Computed values

1. initially bare GaAs(110), after adsorbing 4.4 HBr per nm², 1.35 nm² cell: r2SCAN+rVV10 number of broken back bonds in the cell 0
2. amorphous Ga-Zn-O with Ga:Zn = 1:2, O atom (bonded to 4 Zn; 2.96 Å from the defect) at an O vacancy holding one H (charge +1; as H on metal; the missing O was bonded to 1 Ga and 2 Zn; nearest metals Ga at 1.7 Å, Zn at 2.0 Å, Zn at 2.1 Å, Ga at 3.0 Å and Zn at 3.4 Å): r²SCAN (remark: such values missed their lab check; a learned potential made the glass) quadrupole coupling C_Q of ¹⁷O -1.54 MHz, field-gradient asymmetry η 0.55